PBEsol-1/2 predicts that Ga$_{6}$Ca$_{5}$O$_{14}$ (space group Cmc2$_{1}$, No. 36) has a band gap in PBEsol-1/2 of 5.37 eV.